DFT results

When a dilute Mn dopant in Er (P63/mmc) is calculated with r2SCAN (remark: it replaces Er; 4f moments left out), the solution enthalpy referenced to the pure solute element is 0.59 eV, the heat of solution ΔH_sol at the solubility limit is 0.76 eV, the volume change is -16.3 Å³ per solute atom and the magnetic moment of the solute atom is -4.4 Bohr magnetons.